{"compound": "NiAl(110) bonded to SrHfO3(001)", "method": "r²SCAN+rVV10 with HSE06 band edges", "n-type Schottky barrier [eV]": 1.90}
{"compound": "Ni3Si on top of Si(001), with interfacial Li", "method": "r2SCAN meta-GGA", "interface energy E_int [J m⁻²]": 0.53}